intermetallic Ba₃Pd₇Au₂ (space group R3̄m, No. 166) by DFT (r2SCAN) → formation energy -0.60 eV/atom
C₁₈H₁₃ClN₂O₂ (space group P1̄, No. 2) by r2SCAN+rVV10 → formation energy -0.18 eV/atom
SrZnIn2Sn (space group I4mm) by DFT (r2SCAN) → formation energy -0.40 eV/atom
intermetallic YMg₄Co (space group Pmma, No. 51) by DFT (r2SCAN) → formation energy 0.01 eV/atom
rubidium potassium telluride RbK₅Te₃ (space group C2/c, No. 15) by r2SCAN+rVV10 → formation energy -1.20 eV/atom
intermetallic HfZrFeRh (space group F4̄3m, No. 216) by DFT (r2SCAN) → formation energy -0.48 eV/atom
V4WMo3 (space group Pmmm) by DFT (r2SCAN) → formation energy -0.12 eV/atom
intermetallic Ca₅Pd₂Sn (space group I4/mcm, No. 140) by DFT (r2SCAN) → formation energy -0.67 eV/atom
intermetallic Hf₂RhGa₃ (space group Cm, No. 8) by DFT (r2SCAN) → formation energy -0.64 eV/atom
zinc indium chloride ZnIn₂Cl₄ (space group P2₁, No. 4) by r2SCAN+rVV10 → formation energy -1.18 eV/atom
intermetallic Ni₄PdCu₄ (space group I4/mmm, No. 139) by DFT (r2SCAN) → formation energy 0.03 eV/atom
intermetallic YScRhZn (space group F4̄3m, No. 216) by DFT (r2SCAN) → formation energy -0.62 eV/atom